optB86b-vdW predicts that HgAg₂I₂ [R3̄m, no. 166] has a net moment of 0.00 μB/atom.